Simulation summary

* marcasite-type MnSb2 (Pnnm, #58), non-spin-polarized: r2SCAN theoretical band gap 0.00 eV
* Mn2SnO6 (C2/m, #12): r2SCAN+U theoretical band gap 1.53 eV
* RbLu(O2)2 (I-42d, #122): DD-r2SCANH with spin-orbit coupling theoretical band gap 7.64 eV
* Mn5FeP3 (Ama2): PBE theoretical band gap 0.00 eV
* KCrVO6 (P-1): HSE06 theoretical band gap 3.25 eV
* scheelite LuNbO4: G0W0 with spin-orbit coupling theoretical band gap 5.74 eV
* In2SnTe4 (I422, #97): r2SCAN+rVV10 theoretical band gap 0.71 eV
* SrLaTcN4 (P21/c): r2SCAN+rVV10 theoretical band gap 2.01 eV
* CsCa3I6 (P-1, #2): HSE06 theoretical band gap 1.88 eV
* BaAg2S2 (P-3m1, #164): r2SCAN+rVV10 theoretical band gap 1.35 eV
* Tl3SbTeSe2 (Cm, #8): HSE06 theoretical band gap 1.20 eV
* K2WSe4 (Fd-3m): HSE06 theoretical band gap 3.07 eV
* wurtz-stannite Li2CdGeO4: HSE06 theoretical band gap 4.18 eV
* RaThF6 (R-3c, #167): HSE06 theoretical band gap 8.34 eV
* NaSiBO4 (P63, #173): DD-r2SCANH theoretical band gap 9.86 eV
* KFeF4 (P21/c): r2SCAN+rVV10 theoretical band gap 2.35 eV